{"formula": "gas-phase dissociation Pt(MeCp)HMe2 → Pt(MeCp)HMe + CH3", "xc": "ωB97M-V//ωB97X-D3(BJ)", "remark": "not checked against measurements", "D_0 [eV]": 2.33}
{"formula": "loss of CO from Cr(CO)4(PH3) to give Cr(CO)3(PH3) in the gas phase", "xc": "B2GP-PLYP-D3(BJ)//ωB97X-D3(BJ)", "remark": "not checked against measurements", "D_0 [eV]": 1.90}
{"formula": "gas-phase dissociation WCl4(OiPr)2 → WCl3(OiPr)2 + Cl", "xc": "PBE0-D3(BJ)//ωB97X-D3(BJ)", "remark": "not checked against measurements", "D_0 [eV]": 2.64}
{"formula": "the gas-phase dissociation GaF3(SMe2) → GaF3 + Me2S", "xc": "CCSD(T)//ωB97X-D3(BJ)", "remark": "not checked against measurements", "D_0 [eV]": 1.32}
{"formula": "gas-phase dissociation SbCl2(NEtMe) → SbCl(NEtMe) + Cl", "xc": "B2GP-PLYP-D3(BJ)//ωB97X-D3(BJ)", "remark": "not checked against measurements", "D_0 [eV]": 3.47}
{"formula": "gas-phase dissociation Cu(acac)(thf) → Cu(thf) + acac", "case": "acac: acetylacetonato, thf: tetrahydrofuran", "xc": "r²SCAN-D4//ωB97X-D3(BJ)", "remark": "not checked against measurements", "D_0 [eV]": 4.02}
{"formula": "gas-phase dissociation SeCl(OSiMe3) → SeCl + OSiMe3", "xc": "CCSD(T)//ωB97X-D3(BJ)", "remark": "not checked against measurements", "D_0 [eV]": 2.94}
{"formula": "gas-phase dissociation AlCl2(iPr-amd) → AlCl2 + iPr-amd", "case": "iPr-amd: N,N'-diisopropylacetamidinato", "xc": "PBE0-D3(BJ)//ωB97X-D3(BJ)", "remark": "not checked against measurements", "D_0 [eV]": 5.30}
{"formula": "gas-phase dissociation CrO2(OH)(OiPr) → CrO(OH)(OiPr) + O", "xc": "r²SCAN-D4//ωB97X-D3(BJ)", "remark": "not checked against measurements; the double hybrid and the other functionals disagree", "D_0 [eV]": 5.24}
{"formula": "gas-phase dissociation MoCl2(PMe3) → MoCl2 + PMe3", "xc": "CCSD(T)//ωB97X-D3(BJ)", "remark": "not checked against measurements", "D_0 [eV]": 1.80}
{"formula": "gas-phase dissociation P(SMe)3 → P(SMe)2 + SMe", "xc": "B2GP-PLYP-D3(BJ)//ωB97X-D3(BJ)", "remark": "not checked against measurements", "D_0 [eV]": 2.58}
{"formula": "gas-phase dissociation Nb(O)HEt2 → Nb(O)HEt + C2H5", "xc": "r²SCAN-D4//ωB97X-D3(BJ)", "remark": "not checked against measurements", "D_0 [eV]": 2.66}